Simulation summary

Compound	Symmetry	System	Method	Remark	Work function [eV]
rhombohedral YSc2Pd4Zn	R-3m, No. 166	(11-20) face, 9.1 Å thick	DFT-HSE06	-	3.5
Nb4AlC2As	P-6m2	(11-20) surface, 6.4 Å film	AM05	-	3.5
Pt3Pd2	-	thin (110)-oriented layer, parent-cubic {100} orientation, thickness of about 8 Å, with replacement of the outermost palladium by nickel	HISS	doubtful	5.1
hexagonal La3Pt2In3	P-62m, No. 189	(10-10) face, 20.2 Å thick	DFT-r2SCAN	-	2.8
tetragonal Ti2CoCu	P4mm, No. 99	(1 1 0) face, 8.6 Å thick	DFT-PBEsol	-	4.3
CaYTeSe	R3m	(11-20) surface, 8.4 Å film	r²SCAN+rVV10	-	2.8
orthorhombic ZrCoGe	Pnma, No. 62	(0 0 1) face, 10.7 Å thick	DFT (LDA)	-	3.7
rhombohedral LaYBi2	R-3m, No. 166	(11-20) face, 11.3 Å thick	TM	-	3.7
orthorhombic Hf3Ni2Zn9	Immm, No. 71	(0 0 1) face, 10.9 Å thick	vdW-DF	-	3.1
TiAgIn	-	(11-20) film, about 9 Å thick	DFT-HSE06	-	4.5
Nb4Ru5Ir	P-1	(001) surface, 12.2 Å film	r²SCAN-L	-	4.0
tetragonal PtAgCu2	I4/mmm, No. 139	(1 0 0) face, 8.0 Å thick	WC	-	4.8
monoclinic Ca3Ir2B	C2/c, No. 15	(1 0 0) face, 4.5 Å thick	DFT-PBEsol	-	3.2
Ag6Al	R-3	(11-20) surface, 7.6 Å film	DFT-HSE06	doubtful	4.0
tetragonal Sr2CoPtO6	I4/m, No. 87	(1 0 0) face, 7.9 Å thick	DFT-PBEsol	-	5.2
K3ReH6	Fm-3m	(110) surface, 9.0 Å film	PBEsol+SOC	doubtful	2.2
tetragonal MgLa2Cu2	P4/mbm, No. 127	(1 0 1) face, 3.5 Å thick	DFT-PBEsol	-	3.0
orthorhombic Ti3Ru	Immm, No. 71	(0 1 0) face, 4.4 Å thick	DFT (LDA)	-	4.4
trigonal MgScCu2Ga2	P-3m1, No. 164	(11-20) face, 10.6 Å thick	HISS+SOC	-	4.2
orthorhombic MoPt2	Immm, No. 71	(0 0 1) face, 16.5 Å thick	DFT-r2SCAN	-	5.5
Sc2PtPdGa4	-	thin (010)-oriented layer, about 8 Å thick, orientation given in the ordered crystal's axes, with aluminum in place of the outermost gallium	DFT-HSE06	-	4.4
AlB2	-	thin (11-20)-oriented layer, around 8 angstroms thick, outermost aluminum swapped out for zirconium	MS-PBEl	-	3.7
V2In	I4/mmm	(100) surface, 6.3 Å film	HSE12s	-	3.5
tetragonal ZrCu2Si2	I4/mmm, No. 139	(1 0 0) face, 11.2 Å thick	DFT-PBEsol	-	4.7
cubic VCr2Mn	F-43m, No. 216	(1 1 0) face, 4.0 Å thick	r²SCAN+rVV10	doubtful: the run may have ended in a false, metastable or unconverged electronic or spin state	4.3
trigonal Ag7Cu2	P-3m1, No. 164	(10-11) face, 9.7 Å thick	DFT-HSE06	-	4.1
Ir2Rh	-	thin (001)-oriented layer, approximately 11 Å thick	DFT-HSE06	-	5.5
TaMoSi2C4	P3m1	(11-20) surface, 4.7 Å film	DFT-PBEsol	-	4.8
SrAu2ZnGa	I-4m2	(100) surface, 10.7 Å film	DFT-PBEsol	-	3.7
monoclinic Pt4Cu3Al	C2/m, No. 12	(1 0 0) face, 3.9 Å thick	DFT-r2SCAN	-	5.2
BaLaTe2	R-3m	(11-20) surface, 9.3 Å film	r²SCAN+rVV10	-	2.6
tetragonal RhNi3	I4/mmm, No. 139	(1 0 0) face, 5.3 Å thick	HSEsol	doubtful	4.5